| compound | symmetry | case | functional | remark | result |
|---|---|---|---|---|---|
| wurtzite gallium(III) nitride | P6_3mc | aluminum–cadmium defect pair (Al_Ga–Cd_Ga), charge 0, spin 1/2, about Cs symmetry, nucleus: N with 3 Ga at 1.90 to 1.92 Å and 1 Cd at 2.14 Å, 3.55 Å from the atom with the most spin, mean of 2 alike | HSE06 hybrid DFT | - | net p spin on the atom (in its PAW sphere) 0.038 electrons |
| otherwise H-passivated Ge(110) surface | - | reaction SiH2Br2(g) → SiH2Br* + Br* (dissociative adsorption) at two bonded surface atoms (bare Ge and bare Ge), A = 1.36 nm² per surface cell | HSE06-D3(BJ)//r2SCAN+rVV10 with a ωB97M-V cluster correction | not checked against measurements | adsorption energy before reaction (negative if bound) -0.57 eV; reaction energy (from the separated reactants to the product) -2.01 eV |
| indium gallium oxide (amorphous, 2 In per 1 Ga) | - | In atom (bonded to 5 O and 1 H; to 6 O without the defect; 2.31 Å from the defect) at an O vacancy holding one H (charge +1; as H on metal; the missing O was bonded to 4 In; nearest metals In at 2.1 Å, In at 2.1 Å, In at 2.4 Å, In at 2.5 Å and Ga at 3.4 Å) | r2SCAN meta-GGA | not checked against measurements; a learned potential made the glass; without the cell's charged background, about 0.2 eV higher per unit of positive charge; with the core hole its sign may differ | initial-state In 1s binding-energy shift (relative to its element's mean in the defect-free film) 0.20 eV; initial-state In 1s binding-energy shift (relative to the same atom without the defect) 0.56 eV |
| wurtzite AlN | P63mc | Si on Al's site next to Zr on Al's site, charge +1, spin 1/2, about C1 symmetry, nucleus: Al with 4 N at 1.86 to 1.95 Å, 3.27 Å from the atom with the most spin | r2SCAN on HSE06 geometries | the isotropic part lacks core polarization | isotropic ²⁷Al hyperfine coupling a 13.5 MHz; axial ²⁷Al hyperfine coupling b (A∥ = a + 2b) 1.44 MHz |
| low-density amorphous InGaZnO4 (5.24 g/cm³) | - | H atom (neighbours Zn at 1.54 Å (which has 3 O), In at 2.31 Å (6 O); nearest O at 2.47 and 2.55 Å) at an O vacancy with one H 4.1 Å away (charge 0; as H on metal; the missing O was bonded to 2 In and 1 Zn; the metals nearest to the vacant site are In at 1.8 Å, In at 1.9 Å, Zn at 2.2 Å, Zn at 2.5 Å and In at 3.5 Å) | LAK on r2SCAN geometries | not checked against measurements; a learned potential made the glass; this form is never the stable one in HSE06 | isotropic ¹H hyperfine coupling 8.0 MHz; principal ¹H hyperfine value (smallest in size) 7.1 MHz; principal ¹H hyperfine value (middle in size) 7.5 MHz; principal ¹H hyperfine value (largest in size) 9.3 MHz |
| amorphous indium gallium zinc oxide with an atomic ratio of In:Ga:Zn = 1:3:2 | - | Ga atom (with a share of the trapped electrons; neighbours O at 1.87, 1.94 and 1.98 Å; nearest metal In at 2.69 Å; 2.42 Å from the defect) at interstitial H (charge -1; as a hydroxyl; nearest metals Ga at 2.4 Å, Ga at 2.7 Å, Ga at 2.7 Å, Zn at 2.7 Å and Zn at 2.7 Å) | HSE06 ΔSCF on r2SCAN geometries | not checked against measurements; a learned potential made the glass; metals trap two of the electrons, and in HSE06 such forms are almost never as stable as charge +1; includes a lasting rearrangement of the glass; without the cell's charged background, about 0.2 eV higher per unit of positive charge | core-level Ga 2p binding-energy shift (relative to its element's mean in the defect-free film) -0.08 eV |
| boron nitride | F-43m | recoil event initiated on the nitrogen sublattice, T = 0 K, N = 184 atoms, CN = 4 (B), PKA direction [1 0.08 0.09], 55° off the PKA→B bond vector, impact parameter b = 0.5 Å to N 3.6 Å ahead | r2SCAN molecular dynamics | not checked against measurements | energy stored in the relaxed damage (after a recoil of 29.7 eV) 15.45 eV |
| the reaction Cu(P(CH3)3)(Cp)* → Cu(P(CH3)3)* + (Cp)* on Al-terminated θ-CuAl2(001) precovered with 6.0 C2H5 per nm² | - | 1.83 nm² cell | rev-vdW-DF2 | the saddle has no imaginary mode on a rigid slab; the surface itself rearranges; the layer rearranges into a higher form than its reference, and a lower one may exist; the search may have missed a lower arrangement of the layer; getting through the layer probably has a higher barrier | Cu-C distance in the transition state (breaking bond) 2.60 Å; net Bader charge on the adsorbate in the transition state -1.94 e; zero-point correction to the forward barrier 0.00 eV |
| palladium at the coincidence-site-lattice interface between copper (111) and tantalum-terminated rock-salt TaN(111) | - | 0.72 nm² of interface per solute atom, surface cell ratio 13:9, relative rotation 13.9°, residual TaN strain -2.3% / -2.3% | DFT (PBEsol) | the same calculation in r2SCAN missed its lab check; an idealized interface, with no sites tried inside the TaN; the partner has distorted; the conductor would break within itself first | Rice-Wang change in the work of separation per solute atom (negative if embrittling) (solute on the TaN fracture surface) -0.48 eV |
| Si0.5Ge0.5(100)(2×1) surface with one chlorine atom bonded to each end of every dimer | - | Cl atom (bonded to Si of the surface; Cl-surface Si 2.11 Å) of reacted Cl2 (split into 2 × Cl (on Si)), adsorbed at a surface density of 0.82 × 10¹⁴ per cm² | HSE06 ΔSCF on r2SCAN+rVV10 geometries | one random arrangement of the alloy; other products may be lower | core-level Cl 2p3/2 binding energy (from the vacuum level of the adsorbate-free surface, calibrated to one measured line) 204.73 eV |
| the reaction CH2CHO* → CH2CO* + H* on Pt(111) | - | - | harmonic transition-state theory on r2SCAN+rVV10//rev-vdW-DF2 | the same calculation in rev-vdW-DF2 missed its lab check on barriers | log10 of the forward rate constant in s⁻¹ (200 °C) 10.8; log10 of the forward rate constant in s⁻¹ (300 °C) 11.2; log10 of the forward rate constant in s⁻¹ (400 °C) 11.5; log10 of the backward rate constant in s⁻¹ (300 °C, per site at unit coverages) 3.6 |
| magnesia | Fm-3m | oxygen self-interstitial, N↑ − N↓ equivalent to 1 μB at q = -1 and 0 μB at q = -2 | HISS | one charge is never the lowest (negative U); one vibration describes it poorly; such barriers missed their lab check, and real ones can be far lower | classical capture barrier from the configuration-coordinate curves (electron capture at charge -1) 0.03 eV; Marcus capture barrier (electron capture at charge -1) 0.01 eV; Marcus capture barrier (hole capture at charge -2) 0.56 eV |
| rutile TiO2 with 1 Zn for Ti and 1 interstitial Zn in 16 formula units | - | lowest arrangement found, stress-free, space group Cm | r2SCAN+rVV10 | not checked against measurements; the rutile cell can't hold a distortion that may lower it | share of O in the valence band edge 0.85; share of Zn in the valence band edge 0.11; share of Ti in the conduction band edge 0.94; share of O in the conduction band edge 0.05 |
| iridium monosilicide | Pnma | freestanding 0.83 nm (100) film, 9-atomic-layer slab, both surfaces Si-terminated, unrelaxed spacing of 1.00 Å to the subsurface Ir layer, T = 300 K, transport along [010] | RPBE on rescaled r2SCAN geometries | not checked against measurements | ratio to the bulk's conductivity (at the same constant relaxation time) 0.516 |
| the second transition state in the aqueous cleavage of the Si-N bond of SiF3-NHSiH3 (a cluster model of silicon nitride) by HF2⁻ | - | 1 further explicit water, etchant at 1 mol/L, associative path; at this point: Si-O forms and 2 H transfers | B3LYP-D4/C-PCM | - | Si-N distance (bond to the leaving group) 1.858 Å; magnitude of the imaginary frequency 69 cm-1; Si-O distance (forming bond) 3.523 Å; angle between the forming bond and the bond to the leaving group 84 degrees |
| ScAl | Pm-3m | La solute, rich limits from the elemental reference phases or the onset of spontaneous vacancy formation, neglecting secondary compound phases | optB86b-vdW on r2SCAN geometries | the same calculation in r2SCAN missed its lab check; may not be converged with the cell's size; this route is in doubt | equilibrium activation energy of diffusion by Sc vacancies, from its most stable site (Sc-rich) 2.69 eV; equilibrium activation energy of diffusion by Al vacancies, from its most stable site (Sc-rich) 3.13 eV; equilibrium activation energy of diffusion by Sc vacancies, from its most stable site (Al-rich) 1.74 eV; equilibrium activation energy of diffusion by Al vacancies, from its most stable site (Al-rich) 5.98 eV |
| amorphous HfO2 on amorphous InGaZnO4 | - | O atom (bonded to 1 Zn at 1.96 Å and 2 Hf at 1.98 to 2.36 Å; 2.1 Å into the amorphous HfO2 from the interface) in a stack | PBEsol ΔSCF on HSE06 geometries | atoms' shifts narrowly missed their lab check; one small model of the interface | core-level O 1s binding-energy shift (relative to the mean line inside the amorphous HfO2) -0.31 eV; initial-state part of the O 1s shift (relative to the mean line inside the amorphous HfO2) -0.13 eV; final-state (screening) part of the O 1s shift (relative to the mean line inside the amorphous HfO2) -0.18 eV |
| step Mo((CH3)3CN)2(N(CH3)2)2* ⟶ Mo((CH3)3CN)2(CH3NCH2)(N(CH3)2)* + H* over Mo(321) bearing 5.4 × 10¹⁴ CO cm⁻² | - | in-plane cell area 1.67 nm² | harmonic transition-state theory on rev-vdW-DF2 | this method missed its lab check on clean surfaces' barriers; the barrier may be far too high, as the path may not begin at the reactant's lowest pose; may be too fast, as any rise to the separated fragments isn't counted | log10 of the forward rate constant in s⁻¹ (200 °C) 3.6; log10 of the forward rate constant in s⁻¹ (300 °C) 5.0; log10 of the forward rate constant in s⁻¹ (400 °C) 6.1; log10 of the reaction probability per collision from the gas (300 °C, if the layer doesn't block it) 0.0 |
| Ruddlesden-Popper Ba5Sn4O13 | - | stress-free, space group I4/mmm | DFT (PBEsol) | not checked against measurements; its symmetry isn't settled | lowest zone-center optical phonon (44-atom cell, no LO-TO splitting) 21 cm-1; highest zone-center optical phonon (44-atom cell, no LO-TO splitting) 734 cm-1 |
| aqueous-phase scission of the germanium–oxygen bond in GeH(SiH3)2-OH (a molecular model for SiGe) by the F⁻ ion | - | 1 M etchant, 3 more waters treated explicitly, associative channel | r2SCAN-D4/SMD//B3LYP-D4 | this method missed its lab check; no saddle was found, so a constrained structure stands in for it | Gibbs energy of the first transition state relative to the separated reactants (Ge-F forms, 25 °C) 60.1 kJ/mol |
| Ga dangling bond with three N back-bonds and added SH near the SiO2 interface on the polar faces of GaN | - | at a depth of 0.7 Å in GaN, measured from interface 1 between its Ga face (0001) and SiO2 | HSE06 hybrid DFT | one site in one model; the site was built around H, so may be tight; a lower structure may be missing; the passivant also bonds to other atoms; a nearby site is lower; a lower state of another sort isn't counted; its depth differs with its charge; not checked against measurements | binding energy (positive if bound) relative to a free SH radical (Fermi level at the VBM of GaN) 2.15 eV |
| reaction Ru(dmbd)(CO)3* → Ru(CO)3* + dmbd* on Al-terminated RuAl(100) precovered with 1.9 CH3CH(CH2)CH3 per nm² | - | 1.61 nm² cell, dmbd: 2,3-dimethylbutadiene | RPBE//rev-vdW-DF2 | DFT didn't follow the whole path; the clean surface's value is doubtful | energy of the transition state less that on the clean surface, both relative to the gas 0.14 eV |
| amorphous SiO2 with 4.1×10¹⁴ OH/cm² | - | reaction O-H* + O-Co(iPr-amd)* → (O)2Co* + HiPr-amd (later ligand exchange; following O-H* + Co(iPr-amd)2 → O-Co(iPr-amd)* + HiPr-amd; the grafted Co is bonded to one O of the surface; iPr-amd = N,N'-diisopropylacetamidinato), A = 1.45 nm² per surface cell | r2SCAN+rVV10 | this method missed its lab check on barriers; a spin crossing wasn't calculated; may be largely strain; one patch of a glass that a learned potential made; the reference surface isn't in its lowest form | activation barrier (from the start of the path) 0.03 eV; reverse barrier (from the adsorbed products) 0.76 eV; overall barrier (largest rise from any state to a later one, desorption included) 2.31 eV |
| monoclinic hafnium dioxide | - | sulfur–copper defect pair (S_O–Cu_i), charge +2, spin 1/2, on the O site with 3 Hf at a mean 2.08 Å, about C1 symmetry, nucleus: O with 1 Cu at 1.95 Å and 3 Hf at 2.14 to 2.18 Å, 1.95 Å from the atom with the most spin | DD-PBE0 on HSE06 geometries | - | isotropic ¹⁷O hyperfine coupling a -29.8 MHz; axial ¹⁷O hyperfine coupling b (A∥ = a + 2b) -15.7 MHz; quadrupole coupling eQVzz/h of ¹⁷O -3.18 MHz; net spin on the atom (in its Voronoi cell) 0.087 electrons |